crystal & symmetry & case & functional & remark & result \\
\hline
monoclinic ScTi8O6 (scandium titanium oxide) & #10 & (001) surface plane & r2SCAN & - & surface energy 1.64 J/m2 \\
orthorhombic DyIn3O6 (dysprosium indium oxide) & #73 & - & r2SCAN & - & density 7.38 g/cm³ \\
hexagonal Ta2Hf2B2C3 & #187 & - & r2SCAN & - & shear modulus 224 GPa; Young's modulus 534 GPa \\
trigonal LiScTe2 (lithium scandium telluride) & #164 & (10-12) surface plane & r2SCAN & - & surface energy 0.37 J/m2 \\
orthorhombic Sr2Ir3O9 (strontium iridium oxide) & #63 & (010) surface plane & r2SCAN & on (010), next to O and Sr & energy of H2's fragments side by side in r2SCAN 0.17 eV \\
CuAl2-type NiTa2 & #140 & - & r2SCAN & - & magnetic moment 0.00 μB/atom \\
monoclinic cobalt pyroarsenate (Co2As2O7) & #14 & - & HSE06 & - & computed band gap 3.04 eV \\
Sc2HfIr & Cmcm & interstitial He & r2SCAN & - & change of the cell's net moment with one He atom added 0.00 μB \\
tetragonal Ta4NbWRe4 intermetallic & #139 & - & r2SCAN & - & shear modulus 133 GPa; Young's modulus 345 GPa \\
orthorhombic ordered Mg0.75Zn0.25O & #47 & - & r2SCAN & - & magnetic moment 0.00 μB/atom \\
NaYIr4Si4 & P4/mmm & - & r2SCAN & - & shear modulus 92 GPa; Young's modulus 231 GPa \\
triclinic TlGa9O10H10F20 & #2 & - & r2SCAN & - & magnetic moment 0.00 μB/atom \\
AcP & Fm-3m & (100) surface & r²SCAN+rVV10 & - & ionization potential 3.73 eV \\
monoclinic Ta3MoS8 (tantalum molybdenum sulfide) & #8 & - & r²SCAN+rVV10 & - & formation energy -1.15 eV/atom \\
tetragonal Sc5Zr2Ta3Os10 intermetallic & #139 & (116) surface plane & r2SCAN & - & work function 4.05 eV \\
orthorhombic Sr5Bi2Sb2 (strontium bismuth antimonide) & #64 & (001) surface plane & r²SCAN+rVV10 & - & ionization potential 2.84 eV \\
triclinic Cs3LiMo6Se8 (cesium lithium molybdenum selenide) & #2 & - & r2SCAN & - & magnetic moment 0.00 μB/atom \\
cubic silver(I) sulfide (Ag2S) & #227 & - & r2SCAN & - & bulk modulus 72 GPa \\
zinc-blende beryllium polonide & - & - & r²SCAN+rVV10 & - & magnetic moment 0.00 μB/atom \\
tetragonal CdHgAg4Ge2S8 & #81 & - & r2SCAN & - & volume 23.1 Å³/atom \\
orthorhombic Dy2Ru2Sn intermetallic & #71 & - & r2SCAN & 4f moments left out & magnetic moment 0.00 μB/atom \\
(100)-oriented monoclinic SnBeAsP surface & #9 & - & r2SCAN & may be polar & surface energy 0.93 J/m2 \\
tetragonal RuIr2Ga4Sn intermetallic & #118 & (001) surface plane & r2SCAN & - & work function 4.62 eV \\
tetragonal ordered Sn0.025Ge0.625Si0.35 & #81 & - & r2SCAN & - & computed band gap 0.54 eV \\